Computed values

compound  space group  system  functional  result  expt.
ZnAlON  Pmn21  -  r²SCAN  density ρ 4.45 g cm⁻³; E$_{hull}$ (compound itself excluded from the hull) 44 meV per atom; E$_{coh}$ per atom 4.82 eV atom⁻¹  -
K$_{2}$InAlSe$_{4}$  #121  -  r²SCAN+rVV10  density ρ 4.16 g cm⁻³; E$_{hull}$ (compound itself excluded from the hull) 14 meV per atom; E$_{coh}$ per atom 3.59 eV atom⁻¹  -
TiVSb$_{4}$  #124  -  r²SCAN  density ρ 7.56 g cm⁻³; E$_{hull}$ (compound itself excluded from the hull) 51 meV per atom; E$_{coh}$ per atom 3.49 eV atom⁻¹; Fermi-level density of states 0.44 per eV per atom  -
Na$_{2}$CaCl$_{4}$  #55  -  r²SCAN  density ρ 2.19 g cm⁻³; E$_{hull}$ (compound itself excluded from the hull) 13 meV per atom; E$_{coh}$ per atom 3.70 eV atom⁻¹  -
V$_{4}$C$_{3}$Te  #194  -  r²SCAN  density ρ 6.78 g cm⁻³; E$_{hull}$ (compound itself excluded from the hull) 271 meV per atom; E$_{coh}$ per atom 5.84 eV atom⁻¹; Fermi-level density of states 0.67 per eV per atom  -
TaWCuAl$_{3}$  #186  -  r²SCAN  density ρ 9.84 g cm⁻³; E$_{hull}$ (compound itself excluded from the hull) 17 meV per atom; E$_{coh}$ per atom 5.38 eV atom⁻¹; Fermi-level density of states 0.25 per eV per atom  -
Ag$_{3}$CrF$_{6}$  #15  -  r²SCAN  density ρ 6.00 g cm⁻³; E$_{hull}$ (compound itself excluded from the hull) -3 meV per atom; E$_{coh}$ per atom 3.71 eV atom⁻¹  -
PbBr2  P-3m1  -  r²SCAN+rVV10  density ρ 5.78 g cm⁻³; E$_{hull}$ (compound itself excluded from the hull) 42 meV per atom; E$_{coh}$ per atom 3.04 eV atom⁻¹  PbBr2 (Pnma): cohesive energy = 2.4 eV per atom; PbBr2 (orthorhombic, Pnma): density = 6.69 g/cm³ (298 K)
Cs$_{2}$CuTaSe$_{4}$  #13  -  r²SCAN+rVV10  density ρ 5.22 g cm⁻³; E$_{hull}$ (compound itself excluded from the hull) -12 meV per atom; E$_{coh}$ per atom 4.26 eV atom⁻¹  -
Fe2Ni2N  P4/mmm  -  r²SCAN  density ρ 7.68 g cm⁻³; E$_{hull}$ (compound itself excluded from the hull) 75 meV per atom; E$_{coh}$ per atom 4.73 eV atom⁻¹; Fermi-level density of states 0.58 per eV per atom  -
Nb$_{2}$CSe$_{2}$  #166  -  r²SCAN+rVV10  density ρ 6.86 g cm⁻³; E$_{hull}$ (compound itself excluded from the hull) 45 meV per atom; E$_{coh}$ per atom 6.22 eV atom⁻¹; Fermi-level density of states 0.15 per eV per atom  -
AgAl$_{5}$S$_{8}$  #216  -  r²SCAN+rVV10  density ρ 3.23 g cm⁻³; E$_{hull}$ (compound itself excluded from the hull) 20 meV per atom; E$_{coh}$ per atom 4.46 eV atom⁻¹  Ag0.5Al2.5S4 (alloy, spinel, Fd-3m): density = 3.26 g/cm³ (X-ray density)
Ca$_{2}$N  #166  -  r²SCAN+rVV10  density ρ 2.20 g cm⁻³; E$_{coh}$ per atom 4.01 eV atom⁻¹; Fermi-level density of states 0.265 per eV per atom  -
In$_{2}$W$_{3}$O$_{12}$  #60  -  r²SCAN  density ρ 5.07 g cm⁻³; E$_{hull}$ (compound itself excluded from the hull) 9 meV per atom; E$_{coh}$ per atom 5.86 eV atom⁻¹  -
Li$_{2}$MoTe$_{2}$  #167  -  r²SCAN+rVV10  density ρ 4.99 g cm⁻³; E$_{hull}$ (compound itself excluded from the hull) 110 meV per atom; E$_{coh}$ per atom 3.56 eV atom⁻¹  -
BiSc$_{8}$Te$_{7}$  #187  without spin polarization  r²SCAN+rVV10  density ρ 5.90 g cm⁻³; E$_{coh}$ per atom 4.64 eV atom⁻¹; Fermi-level density of states 0.574 per eV per atom  -
Sr3TaF11  P21/c  -  r²SCAN+rVV10  density ρ 5.21 g cm⁻³; E$_{hull}$ (compound itself excluded from the hull) 22 meV per atom; E$_{coh}$ per atom 5.58 eV atom⁻¹  -
Cd$_{2}$AlSbCl$_{4}$  #88  -  r²SCAN+rVV10  density ρ 3.61 g cm⁻³; E$_{coh}$ per atom 2.99 eV atom⁻¹  -
YbGa$_{3}$  #194  -  r²SCAN  density ρ 8.38 g cm⁻³; E$_{hull}$ (compound itself excluded from the hull) 30 meV per atom; E$_{coh}$ per atom 3.12 eV atom⁻¹; Fermi-level density of states 0.72 per eV per atom  -
Ta$_{3}$RhGe$_{2}$C  #156  -  r²SCAN  density ρ 12.68 g cm⁻³; E$_{hull}$ (compound itself excluded from the hull) 246 meV per atom; E$_{coh}$ per atom 6.71 eV atom⁻¹; Fermi-level density of states 0.62 per eV per atom  -
BaSc$_{2}$Hf$_{2}$N$_{5}$  #166  -  r²SCAN  density ρ 8.34 g cm⁻³; E$_{hull}$ (compound itself excluded from the hull) 56 meV per atom; E$_{coh}$ per atom 6.56 eV atom⁻¹; Fermi-level density of states 0.16 per eV per atom  -
ScNb$_{3}$O$_{6}$  #193  -  r²SCAN  density ρ 5.87 g cm⁻³; E$_{hull}$ (compound itself excluded from the hull) -46 meV per atom; E$_{coh}$ per atom 6.99 eV atom⁻¹  -
Zr9In4C6  R-3m  -  r²SCAN  density ρ 6.97 g cm⁻³; E$_{hull}$ (compound itself excluded from the hull) 4 meV per atom; E$_{coh}$ per atom 6.46 eV atom⁻¹; Fermi-level density of states 0.20 per eV per atom  -
Li$_{10}$Mg$_{9}$Ta$_{4}$O$_{24}$  #1  -  r²SCAN  density ρ 5.20 g cm⁻³; E$_{hull}$ (compound itself excluded from the hull) 9 meV per atom  -
RhAuAl$_{2}$  #67  -  r²SCAN  density ρ 10.01 g cm⁻³; E$_{hull}$ (compound itself excluded from the hull) 25 meV per atom; E$_{coh}$ per atom 4.77 eV atom⁻¹; Fermi-level density of states 0.10 per eV per atom  -
Ni$_{3}$N  #65  -  r²SCAN  density ρ 8.04 g cm⁻³; E$_{hull}$ (compound itself excluded from the hull) 95 meV per atom; E$_{coh}$ per atom 4.60 eV atom⁻¹; Fermi-level density of states 0.80 per eV per atom  Ni3N (P6322): density = 7.91 g/cm³ (X-ray)
Mn$_{2}$Si$_{3}$O(PO$_{4}$)$_{6}$  #148  -  r²SCAN+U  density ρ 2.87 g cm⁻³; E$_{hull}$ (compound itself excluded from the hull) -3 meV per atom  -
Mg$_{4}$Zn$_{4}$P$_{12}$ON$_{24}$  #215  -  r²SCAN+rVV10  density ρ 3.46 g cm⁻³; E$_{hull}$ (compound itself excluded from the hull) 33 meV per atom; E$_{coh}$ per atom 4.72 eV atom⁻¹  -
Nb$_{4}$KrF$_{22}$  #2  -  r²SCAN+rVV10  density ρ 3.58 g cm⁻³; E$_{hull}$ (compound itself excluded from the hull) 16 meV per atom; E$_{coh}$ per atom 4.71 eV atom⁻¹  -
CoGa$_{3}$  #136  -  r²SCAN  density ρ 7.28 g cm⁻³; E$_{hull}$ (compound itself excluded from the hull) -31 meV per atom; E$_{coh}$ per atom 3.50 eV atom⁻¹; Fermi-level density of states 0.20 per eV per atom  -
W2Cd  Cmme  -  r²SCAN  density ρ 15.46 g cm⁻³; E$_{coh}$ per atom 5.43 eV atom⁻¹; Fermi-level density of states 0.272 per eV per atom  -
BeAl$_{2}$GeN$_{4}$  #82  -  r²SCAN  density ρ 4.03 g cm⁻³; E$_{hull}$ (compound itself excluded from the hull) 32 meV per atom; E$_{coh}$ per atom 5.41 eV atom⁻¹  -